Q: What does optB88-vdW//r2SCAN+rVV10 give for the reaction Ru(EtCp)2 → C14H17Ru* + H* (by C-H scission, on the surface's metal atoms; Ru(EtCp)2 = bis(ethylcyclopentadienyl)ruthenium) at a full inhibitor layer of (dimethylamino)trimethylsilane (bound by SiMe3(NMe2) → SiC3H9* + C2H6N*; 1.1 per nm²), less one molecule per cell, on Mo(110), with half a layer of O in threefold hollows (2×1) (1.82 nm² cell) (remark: not checked against measurements)?
A: The apparent activation energy relative to the separated reactants is -0.32 eV, the ΔE‡ (from the adsorbed state) is 0.98 eV, the increase in TS energy caused by the inhibitor, relative to the uninhibited surface, each at its best site is 0.07 eV and the reaction energy with the products still adsorbed, referenced to the separated reactants is -1.07 eV.

Q: What does optB88-vdW//r2SCAN+rVV10 give for the reaction O-H* + Hf(NMe2)4 → O-Hf(NMe2)3* + HNMe2 (Hf(NMe2)4 = tetrakis(dimethylamido)hafnium) at a full inhibitor layer of 1-octanethiol (bound by OctSH + OH* → C8H17S* + H2O; 4.2 per nm²), less one molecule per cell, on OH-terminated amorphous HfO₂ (6.7 OH nm⁻²) (1.19 nm² surface unit cell) (remark: not checked against measurements; an unconfirmed saddle; one patch of a glass that a learned potential made)?
A: The apparent activation energy relative to the separated reactants is 0.59 eV, the ΔE‡ (from the adsorbed state) is 1.66 eV and the increase in TS energy caused by the inhibitor, relative to the uninhibited surface, each at its best site is 2.61 eV.

Task: estimate the r2SCAN+rVV10 result for the reaction O-H* + Ru(tmm)(CO)3 → O-Ru(CO)3(tmm·H)* (Ru(tmm)(CO)3 = tricarbonyl(trimethylenemethane)ruthenium) at a full inhibitor layer of (dimethylamino)trimethylsilane (bound by SiMe3(NMe2) + H* → SiC3H9* + C2H7N; 2.5 per nm²), less one molecule per cell, on hydroxylated α-cristobalite SiO₂(101) (4.9 single silanols/nm²) (1.63 nm² surface unit cell) (remark: not checked against measurements).
Answer: apparent activation energy relative to the separated reactants 0.43 eV, ΔE‡ (from the adsorbed state) 1.18 eV, increase in TS energy caused by the inhibitor, relative to the uninhibited surface, each at its best site -0.08 eV and reaction energy with the products still adsorbed, referenced to the separated reactants -0.68 eV

Q: What does rev-vdW-DF2//r2SCAN+rVV10 give for the reaction C2F3O2* + H2O → CF3COOH + OH* at a full inhibitor layer of CF3COOH (bound by CF3COOH → C2O2F3* + ½ H2; 6.1 per nm²) on bare Cu(111) (1.48 nm² cell) (remark: r2SCAN+rVV10 missed its lab check on layers' densities and losses)?
A: The apparent activation energy relative to the separated reactants is -0.01 eV, the reaction energy with the products still adsorbed, referenced to the separated reactants is -0.29 eV, the energy of the separated products relative to the separated reactants is 0.42 eV and the desorption energy of the gaseous by-product is 0.71 eV.

Task: estimate the optB88-vdW//r2SCAN+rVV10 result for the reaction Hf(NMe2)4 → C8H23HfN4* + H* (by C-H scission; Hf(NMe2)4 = tetrakis(dimethylamido)hafnium) at a full inhibitor layer of octylphosphonic acid (bound by OctPO3H2 → PC8H18O3* + ½ H2; 5.7 per nm²) on bare ruthenium(0001) (1.57 nm² surface unit cell) (remark: not checked against measurements; a structure isn't fully relaxed; a surface atom is drawn up, over an unknown barrier; from a constrained structure, not a true saddle).
Answer: apparent activation energy relative to the separated reactants 8.81 eV, ΔE‡ (from the adsorbed state) 9.62 eV and increase in TS energy caused by the inhibitor, relative to the uninhibited surface, each at its best site 11.54 eV

Task: estimate the rev-vdW-DF2//r2SCAN+rVV10 result for the reaction MoOCl4 → MoOCl3* + Cl* (opening one of the surface's Si-Ge bonds) on Si₀.₅Ge₀.₅(100) with Si–Ge dimers each carrying OH on the Si and H on the Ge, the OH alternating sides along the row (1.22 nm² surface unit cell) (remark: r2SCAN+rVV10 missed its lab check on barriers; a lower path may exist; one random arrangement of the alloy; the saddle covers only part of the step; the saddle may be that of another motion).
Answer: apparent activation energy relative to the separated reactants -0.20 eV

Q: What does optB88-vdW//r2SCAN+rVV10 give for the reaction [C6H5N]H* + Ru(EtCp)2 → [C6H5N]Ru(EtCp)* + EtCpH (Ru(EtCp)2 = bis(ethylcyclopentadienyl)ruthenium) at a full inhibitor layer of aniline (bound by aniline + OH* → C6H6N* + H2O; 4.3 per nm²) on OH-terminated amorphous InGaZnO₄ (6.9 OH nm⁻²) (1.16 nm² surface unit cell) (remark: not checked against measurements; from a constrained structure, not a true saddle; its electronic state is in doubt; one patch of a glass that a learned potential made; the slab has a lower form)?
A: The apparent activation energy relative to the separated reactants is 5.13 eV and the ΔE‡ (from the adsorbed state) is 6.15 eV.

Q: What does optB88-vdW//r2SCAN+rVV10 give for the reaction MoCl5 → MoCl4* + Cl* at a full inhibitor layer of ethanol (bound by EtOH → C2H5O* + H*; 5.1 per nm²), less one molecule per cell, on clean C54-TiSi₂(001) (1.57 nm² surface unit cell) (remark: not checked against measurements; the inhibitors move aside, over an unknown barrier; the slab has a lower form; the top may be a constrained point on the way into the layer)?
A: The apparent activation energy relative to the separated reactants is -1.00 eV and the increase in TS energy caused by the inhibitor, relative to the uninhibited surface, each at its best site is 5.80 eV.

Task: estimate the ωB97M-V//r2SCAN+rVV10 result for the reaction [C4H9S]* + Hf(NMe2)4 → NMe2* + [C4H9S]Hf(NMe2)3 (Hf(NMe2)4 = tetrakis(dimethylamido)hafnium) at a full inhibitor layer of butanethiol (bound by BuSH + NH2* → C4H9S* + NH3; 3.4 per nm²) on Si(100)-(2×1), with one NH2 and one H on each dimer, and every NH2 on the same side of the row (1.18 nm² cell) (remark: not checked against measurements).
Answer: apparent activation energy relative to the separated reactants 1.27 eV, ΔE‡ (from the adsorbed state) 2.02 eV, reaction energy with the products still adsorbed, referenced to the separated reactants -1.09 eV and energy of the separated products relative to the separated reactants 0.03 eV

Task: estimate the optB88-vdW//r2SCAN+rVV10 result for the reaction MoO2Cl2 → MoO2Cl* + Cl* at a full inhibitor layer of butanethiol (bound by BuSH + OH* → C4H9S* + H2O; 5.7 per nm²), less one molecule per cell, on model of the native oxide film on cobalt, wurtzite CoO(0001) with bridging OH at a surface density of 5.7 nm⁻² (1.40 nm² surface unit cell) (remark: not checked against measurements; from a constrained structure, not a true saddle; the top may be a constrained point on the way into the layer; this method nearly closes the oxide's gap).
Answer: apparent activation energy relative to the separated reactants -0.33 eV and increase in TS energy caused by the inhibitor, relative to the uninhibited surface, each at its best site 1.94 eV

Q: What does rev-vdW-DF2//r2SCAN+rVV10 give for the reaction [C2H3O2]* + WF6 → F* + [C2H3O2]WF5* at a full inhibitor layer of acetic acid (bound by AcOH → C2H3O2* + ½ H2; 7.4 per nm²), less one molecule per cell, on bare tungsten(110) (1.48 nm² surface unit cell) (remark: not checked against measurements; a higher saddle may lie on the way; an unconfirmed saddle)?
A: The apparent activation energy relative to the separated reactants is 2.06 eV.

Q: What does optB88-vdW//r2SCAN+rVV10 give for the reaction Ru(cymene)(chd) → Ru(cymene)* + chd* (Ru(cymene)(chd) = (1,3-cyclohexadiene)(p-cymene)ruthenium) at a full inhibitor layer of acetylacetone (enol) (bound by Hacac → C5H7O2* + ½ H2; 3.4 per nm²), less one molecule per cell, on clean TiN(100) surface (1.78 nm² surface unit cell) (remark: not checked against measurements; from a constrained structure, not a true saddle)?
A: The apparent activation energy relative to the separated reactants is 4.16 eV.